DFT results

With LAK on r2SCAN geometries, we obtain for an O atom (bonded to 3 Ga; 3.17 Å from the defect) at an O vacancy holding one H (charge -1; as H on metal; the missing O was bonded to 2 Ga and 2 Zn; nearest metals Ga at 1.4 Å, Ga at 1.7 Å, Ga at 2.1 Å, Ga at 3.0 Å and Ga at 3.6 Å) in amorphous GaZnO_x (Ga/Zn = 5/1) (remark: such values missed their lab check; a learned potential made the glass; metals trap two of the electrons, and in HSE06 such forms are almost never as stable as charge +1) a nuclear quadrupole coupling constant C_Q of ¹⁷O of 5.34 MHz.

Calculations on the gas-phase dissociative ionization e⁻ + Ru(EtCp)Et → Ru(EtCp)⁺ + C2H5 + 2 e⁻ with r2SCAN-D4//ωB97X-D3(BJ) (remark: not checked against measurements) yield a thermodynamic threshold (T = 0 K) of 8.62 eV.

Calculations on the reaction SiH4(g) + Cl* → SiH3* + HCl(g) (exchange with a surface group; the two bonds swap partners) at a surface Si atom on Si(110) surface covered with adsorbed chlorine (1.25 nm² cell) with HSE06-D3(BJ)//r2SCAN+rVV10 (remark: not checked against measurements; includes the strain of a crowded layer) yield an activation energy from the adsorbed state of 3.53 eV, a saddle-point energy relative to the separated reactants of 3.33 eV, a ΔE‡_rev (adsorbed products) of 2.96 eV and an Ea,overall incl. desorption (largest energy increase from any state to a later one) of 3.53 eV.

With BEEF-vdW on rescaled rev-vdW-DF2 geometries, we obtain for O in place of one N atom 0.8 Å below the N-terminated ε-TaN(10-11) surface (remark: the same calculation in rev-vdW-DF2 missed its lab check on pure metals) a substitution energy (O taken from gaseous H2O minus H2, N returned to gaseous NH3 minus 3/2 H2) of -0.29 eV and a ΔE_seg (this site minus the equivalent site at 4.8 Å depth) of -0.82 eV.

Calculations on bis(tert-butylimido)bis(dimethylamido)molybdenum adsorbed on a full inhibitor layer of ethanol (bound by EtOH → C2H5O* + ½ H2; 6.7 per nm²) on TiN (100), bare (1.78 nm² cell) with optB88-vdW//r2SCAN+rVV10 (remark: not checked against measurements) yield an E_ads of the molecule (negative = bound) of -0.87 eV.

With scalar-relativistic PBE0, we obtain for a free pair of neutral silicon and ruthenium atoms (lowest electronic state found, relative to the separate atoms) (remark: not checked against measurements) a pair interaction energy at an interatomic distance of 1.8 Å of -2.391 eV and a pair interaction energy at an interatomic distance of 2 Å of -3.532 eV.

With r2SCAN+rVV10, we obtain for the reaction H* + H* → H2(g) (recombinative desorption) at neighbouring atoms of two dimers in one row (Si-H and Si-H) on otherwise bare Si(001)-(2×1) with one C atom immediately beneath the site (2.36 nm² cell) (remark: a bare dimer is flat rather than buckled in some state) a d(H–H) at the TS (bond formed) of 0.99 Å, a TS bond length of the shorter of the two Si–H bonds that are cleaved of 1.90 Å, a TS bond length of the longer of the two Si–H bonds that are cleaved of 1.96 Å and a lower bound on the magnitude of the imaginary frequency at the transition state of 870 cm⁻¹.

With rev-vdW-DF2, we obtain for the reaction C2H6* → 2 CH3* on Mo(110) (remark: this method missed its lab check; only an estimate, as no saddle converged) an activation energy from the adsorbed reactant of 1.18 eV and a TS energy vs. gas-phase reactant of 0.93 eV.